Calculated properties

defect complex V_O + 2 F near the heterointerface of an amorphous HfO2 film on amorphous Al2O3, 0.1 Å into the a-Al2O3 from interface 1 by HISS (remark: one site in one model; the defect moves or rebonds away from this site; a lower structure may be missing; includes a wider rearrangement of the stack; its depth differs with its charge; not checked against measurements) -> ΔE of the passivation reaction with F2 molecules as reference, EF = midgap of a-HfO2 (ΔE < 0 exothermic) -7.42 eV, passivation energy from 2 HF with H2 as by-product, negative when exothermic, Fermi level mid-gap in amorphous HfO2 -1.34 eV
near-interface V_O plus F for Al2O3 on As-terminated GaAs(001), interface 1 (upper GaAs(001), As-terminated, against Al2O3) + 1.8 Å into a-Al2O3 by r²SCAN (remark: one site in one model; includes a wider rearrangement of the stack; its depth differs with its charge; not checked against measurements) -> passivation reaction energy relative to F2 molecules, with the Fermi level at GaAs midgap (negative if exothermic) -4.83 eV, reaction energy for defect + HF → passivated defect + 1/2 H2 (negative if exothermic), Fermi level at midgap of GaAs -2.01 eV